compound	symmetry	theory	remark	energy of formation [eV per atom]
HfTaGa	P4/nmm	TM	-	-0.40
monoclinic Zn2CdGe3As6	C2, #5	PET-MAD-S 1.6 (machine-learned potential)	-	-0.16
orthorhombic SrCaCdAsP	Cmc21, #36	vdW-DF-cx	-	-1.07
TiRuRhGe	F-43m	vdW-DF2	-	-0.47
YZn2Ge2	P-3m1	DFT (LDA)	doubtful: it includes the strain energy of another functional's geometry	-0.37
cubic MgTiNiCu	F-43m, #216	DFT-r2SCAN	-	-0.16
monoclinic Cu3In2AlO6	C2/m, #12	r2SCAN+rVV10	doubtful: it includes the strain energy of another functional's geometry	-1.65
tetragonal TaRhIr2	P4/mmm, #123	WC	doubtful: it includes the strain energy of another functional's geometry	-0.66
monoclinic CuAuS4Cl2	C2, #5	rVV10	-	-0.32
monoclinic La2ScZrP4	P2/m, #10	OFR2	doubtful: it includes the strain energy of another functional's geometry	-1.62
Cu2IrZn	P4/mmm	BEEF-vdW	-	-0.08
tetragonal Y2ZnIn	P4/mmm, #123	DFT-r2SCAN	-	-0.53
rhombohedral BaIn2P2	R-3m, #166	DFT-r2SCAN	-	-0.77
Rb2KInI2Br2	P2/m	PET-OMat-S (machine-learned potential)	-	-1.46
tetragonal BaScGeF	P4/nmm, #129	SevenNet-0 (machine-learned potential)	-	-1.84
cubic NiAlSb	F-43m, #216	DFT-PBEsol	-	-0.37